Calculated properties

1. zinc substituting for aluminum near the interface of amorphous Al$_2$O$_3$ on amorphous In$_3$GaZn$_2$O$_8$, interface 2, depth 1.2 Å into a-Al$_2$O$_3$, 4 oxygen neighbors: HSE (remark: one site in one model; involves a charge at which the stack's own anions bond to each other; this method missed its lab check) thermodynamic charge-state transition energy (+1/-1) measured from the valence band top of amorphous In$_3$GaZn$_2$O$_8$ 0.77 eV, CTL (+1/-1) depth below the a-In$_3$GaZn$_2$O$_8$ CBM 1.49 eV, thermodynamic charge-state transition energy (+1/-1) measured from the valence band top of amorphous Al$_2$O$_3$ 1.23 eV, CTL (+1/-1) depth below the a-Al$_2$O$_3$ CBM 4.21 eV